Computed values

compound; space group; method; average distance from the S site to its 6 nearest neighbors [Å]
SnGe2S3; C2/m, No. 12; GGA-PBE; 2.800
CdPbS2; Cm, No. 8; GGA-PBEsol; 2.830